First-principles data

With HSE06+BSE, we obtain for F6TaTl (space group Fm-3m) a lowest dipole-allowed exciton energy of 4.569 eV and a refractive index n at 589 nm with electron-hole interaction of 1.612. With G0W0+BSE, we obtain for BaCN2 (space group R-3m) a lowest dipole-allowed exciton energy of 4.949 eV and a refractive index n at 589 nm with electron-hole interaction of 1.877.